PBE run on Mg2Cd3Te5 [Cm], Ga substituting for Cd (site 2 of 3), 1 in 9 (remark: doubtful) finished: net spin moment of the cell = 0.225 μB, largest spin moment on one atom = 0.042 μB
PBEsol run on orthorhombic GeSiO₄ (100) surface [Pmn2₁], film 7.0 angstroms in thickness finished: surface energy = 2.5 J/m2
PBE run on α-cristobalite SiO2 [P41212], (001) surface, 7.0 Å film (remark: doubtful: it includes the strain energy of another functional's geometry) finished: surface energy = 2.0 J/m2; vs experiment: SiO2 (amorphous): mean surface energy = 0.259 J/m² (296 K, heat of solution)
PBEsol run on delta-WN (11-20) surface, film 8.5 angstroms in thickness finished: work function = 4.6 eV; vs experiment: WN (phase not stated): work function = 5 eV (capacitor top electrode material)
PBEsol run on monoclinic Al₂B₃N₅ [C2] finished: formation energy = -1.2 eV/atom
PBE run on BiSbTe₃, silicon-for-antimony substitution in a sheet, with 14.3% silicon and +0.8% equibiaxial strain in the sheet plane finished: largest spin moment on one atom = 0.176 μB
r²SCAN run on VWCN [R3m], (11-20) surface, 4.6 Å film finished: work function = 4.6 eV
PBEsol run on tetragonal CoSi₂ (110) surface [P4/mmm], film 9.5 angstroms in thickness finished: net magnetic moment = 0.0 μB/atom
r²SCAN run on Ta2O5 [Cmmm] (remark: doubtful: it includes the strain energy of another functional's geometry) finished: formation energy = -3.1 eV/atom; vs experiment: Ta2O5 (phase not stated): formation enthalpy = -2091.6 kJ/mol, or -3.0969 eV/atom (298 K)
r²SCAN run on ferroelectric NaNO₂ (110) surface, film 12.1 angstroms in thickness finished: mean distance to the nearest neighbour = 1.548 Å, distance between the film's outermost nuclei = 9.824 Å, shortest distance between two atoms = 1.257 Å
PBE0 run on GeS2 [P3221] finished: calculated band gap = 3.6 eV; vs experiment: GeS2 (phase not stated): band gap = 3.4 eV
r²SCAN run on trigonal Zr₆CN₅ [P-3m1], neutral carbon self-interstitial, simulation box of 36 atoms finished: largest shift of a host atom = 0.632 Å